{"compound": "PtFe3As8", "space_group": "P2/m", "method": "DFT-r2SCAN", "(ρλ)_max (worst transport axis) [×10⁻¹⁶ Ω m²]": 119, "spin polarization of the current [%]": -19}
{"compound": "BiSn2Au", "space_group": "Cmcm", "method": "r2SCAN+rVV10", "(ρλ)_max (worst transport axis) [×10⁻¹⁶ Ω m²]": 51.6}
{"compound": "RhRuY", "space_group": "Imma", "method": "DFT-r2SCAN", "(ρλ)_max (worst transport axis) [×10⁻¹⁶ Ω m²]": 17.8}
{"compound": "MoZrC2", "space_group": "R-3m", "method": "DFT-r2SCAN", "(ρλ)_max (worst transport axis) [×10⁻¹⁶ Ω m²]": 16.8}
{"compound": "ScNb2Ge2", "space_group": "P4/mbm", "method": "DFT-r2SCAN", "(ρλ)_max (worst transport axis) [×10⁻¹⁶ Ω m²]": 73.8}
{"compound": "Ti2HfTe", "space_group": "Pnma", "method": "DFT-r2SCAN", "(ρλ)_max (worst transport axis) [×10⁻¹⁶ Ω m²]": 26.6, "spin polarization of the current [%]": 4}
{"compound": "Mn2Se3S", "space_group": "P-3m1", "method": "r2SCAN+rVV10", "(ρλ)_max (worst transport axis) [×10⁻¹⁶ Ω m²]": 46.2, "spin polarization of the current [%]": 84}
{"compound": "CoMnSb", "space_group": "P4/nmm", "method": "DFT-r2SCAN", "(ρλ)_max (worst transport axis) [×10⁻¹⁶ Ω m²]": 18.0, "spin polarization of the current [%]": 86}
{"compound": "Au2YTe3", "space_group": "C2/m", "method": "r2SCAN+rVV10", "(ρλ)_max (worst transport axis) [×10⁻¹⁶ Ω m²]": 80.8}
{"compound": "InPt2Ba3", "space_group": "P2_1/c", "method": "DFT-r2SCAN", "(ρλ)_max (worst transport axis) [×10⁻¹⁶ Ω m²]": 68.5}
{"compound": "Bi2La4Sb", "space_group": "I-42d", "method": "r2SCAN+rVV10", "(ρλ)_max (worst transport axis) [×10⁻¹⁶ Ω m²]": 47.9, "spin polarization of the current [%]": 12}
{"compound": "BiBa8P4", "space_group": "C2/m", "method": "r2SCAN+rVV10", "(ρλ)_max (worst transport axis) [×10⁻¹⁶ Ω m²]": 671, "spin polarization of the current [%]": -10}
{"compound": "Ga4Ni5Mg", "space_group": "P4/mmm", "method": "DFT-r2SCAN", "(ρλ)_max (worst transport axis) [×10⁻¹⁶ Ω m²]": 11.4}
{"compound": "Zn6Cu5Pt", "space_group": "Cmmm", "method": "DFT-r2SCAN", "(ρλ)_max (worst transport axis) [×10⁻¹⁶ Ω m²]": 9.75}
{"compound": "Cs3Sb2", "space_group": "C2/c", "method": "r2SCAN+rVV10", "(ρλ)_max (worst transport axis) [×10⁻¹⁶ Ω m²]": 221, "spin polarization of the current [%]": -100}
{"compound": "MoCo2Rh", "space_group": "Ama2", "method": "DFT-r2SCAN", "(ρλ)_max (worst transport axis) [×10⁻¹⁶ Ω m²]": 25.1}
{"compound": "Pt5AuZn2", "space_group": "Pbam", "method": "DFT-r2SCAN", "(ρλ)_max (worst transport axis) [×10⁻¹⁶ Ω m²]": 12.8}
{"compound": "SrCoN", "space_group": "P42/mmc", "method": "DFT-r2SCAN", "(ρλ)_max (worst transport axis) [×10⁻¹⁶ Ω m²]": 828}
{"compound": "SnAu3Sr4", "space_group": "Pmm2", "method": "DFT-r2SCAN", "(ρλ)_max (worst transport axis) [×10⁻¹⁶ Ω m²]": 45.0}
{"compound": "Ag5Al3", "space_group": "Pmm2", "method": "DFT-r2SCAN", "(ρλ)_max (worst transport axis) [×10⁻¹⁶ Ω m²]": 12.0}
{"compound": "SnAg2YS4", "space_group": "I-4m2", "method": "DFT-r2SCAN", "(ρλ)_max (worst transport axis) [×10⁻¹⁶ Ω m²]": 118}
{"compound": "Zn3PdNi2Zr3", "space_group": "P-62m", "method": "DFT-r2SCAN", "(ρλ)_max (worst transport axis) [×10⁻¹⁶ Ω m²]": 19.0}
{"compound": "AuPt2Hf", "space_group": "P4/mmm", "method": "DFT-r2SCAN", "(ρλ)_max (worst transport axis) [×10⁻¹⁶ Ω m²]": 29.6}
{"compound": "Pd8Ba2As", "space_group": "Amm2", "method": "DFT-r2SCAN", "(ρλ)_max (worst transport axis) [×10⁻¹⁶ Ω m²]": 61.4}